According to SevenNet-l3i5 (machine-learned potential), rhombohedral Au2 Cu1 Sn3 (R-3c, no. 167) has an E_form of -0.13 eV atom⁻¹.
According to HSE, Pt2CuZn (Fm-3m) (remark: doubtful: it includes the strain energy of another functional's geometry) has an E_form of -0.49 eV atom⁻¹.
According to GGA-PBEsol, YRhH6 (R-3m) has an E_form of -0.46 eV atom⁻¹.
At the vdW-DF-cx level, tetragonal Au9 Ni1 Ta2 (P4/mmm, no. 123) (remark: doubtful: it includes the strain energy of another functional's geometry) shows an E_form of 0.18 eV atom⁻¹.
At the r2SCAN+rVV10 level, rhombohedral Cd3 Se1 Sn2 Te4 (R3m, no. 160) (remark: doubtful: it includes the strain energy of another functional's geometry) shows an E_form of -0.39 eV atom⁻¹.
At the GGA-PBEsol level, orthorhombic Cu12 Sb1 Sn3 (Fmm2, no. 42) shows an E_form of -0.01 eV atom⁻¹.
According to MS-PBEl, orthorhombic Ge3 Ni1 Pt5 (Amm2, no. 38) (remark: doubtful: it includes the strain energy of another functional's geometry) has an E_form of -0.40 eV atom⁻¹.
According to PET-MAD-S 1.6 (machine-learned potential), rhombohedral C3 Ge4 Pb1 Ta6 (R3m, no. 160) has an E_form of 0.47 eV atom⁻¹.
According to SCAN+rVV10, rhombohedral ordered Ta0.5Nb0.5Te2 (R3m, no. 160) has an E_form of -0.37 eV atom⁻¹.
At the PET-OMAD-S (machine-learned potential) level, Zr2V2C3 (C2/m) shows an E_form of -0.78 eV atom⁻¹.
At the GGA-PBEsol level, AlB4P5 (R3m) shows an E_form of -0.29 eV atom⁻¹.
At the GGA-PBEsol level, trigonal Hg4 S1 Se5 Zn2 (P3m1, no. 156) shows an E_form of -0.33 eV atom⁻¹.
At the r²SCAN level, tetragonal In2 O6 Pb3 (I4/mmm, no. 139) shows an E_form of -1.32 eV atom⁻¹.
At the rev-vdW-DF2 level, trigonal Mo1 Te8 Ti1 W2 (P3m1, no. 156) shows an E_form of -0.23 eV atom⁻¹.
At the GGA-PBEsol level, CaMgCu2P2 (P-3m1) shows an E_form of -0.68 eV atom⁻¹.
According to vdW-DF-C09, monoclinic Fe1 Te4 Ti2 (C2/m, no. 12) has an E_form of -0.46 eV atom⁻¹.